Calculated properties

We ran HSE06 at r2SCAN's lattice on a vacancy of Se next to interstitial H in zinc-blende ZnSe (F-43m) (charge +1, C2v symmetry) and found that its average distance between the defect H and its 2 neighbouring Zn atoms in a supercell of 64 lattice sites sampled at a single k-point is 1.791 angstrom.